Q: What does rev-vdW-DF2 give for an ordered monolayer of the thiol C10H5F17S (R-SH → RS* + ½ H2, R = 1H,1H,2H,2H-perfluorodecyl) on pristine (110) facet of Cu (Γ = 3.19 molecules nm⁻², 2/cell) (remark: not checked against measurements; without the metal adatoms that real thiolates bind; a thicker slab binds a little more weakly)?
A: The reaction energy per molecule (from the uncoated surface and the gas, negative if favourable) is -2.13 eV and the reaction energy per area (from the uncoated surface and the gas, negative if favourable) is -6.8 eV/nm².